Calculations on a surface Hf atom (bonded to 6 O and H; 1.6 Å below the adsorbate-free surface's top heavy atom) beside intact adsorbed SiHMe3 on hydroxylated monoclinic HfO2(-111), with 2.3 terminal OH and 2.3 bridging OH per nm² (coverage 0.76 per nm²) with r2SCAN+rVV10 yield a shortest bond length Hf-O of 2.02 Å, a longest bond length Hf-O of 2.24 Å and a bond length Hf-H of 2.17 Å.